crystal  case  method  remark  lg θeq for molecular adsorption at 250 °C, with no reactions considered
amorphous SiO2 with 4.1 OH per nm²  tetrakis(tert-butoxo)hafnium adsorbed on a full inhibitor layer of (dimethylamino)trimethylsilane (bound by SiMe3(NMe2) + H* → SiC3H9* + C2H7N; 2.8 per nm²), less one molecule per cell,, 1.45 nm² cell, gas at 10 Pa  transition-state theory on rev-vdW-DF2//r²SCAN+rVV10  not checked against measurements; one patch of a glass that a learned potential made; the slab has a lower form; with estimated vibrations  -10.0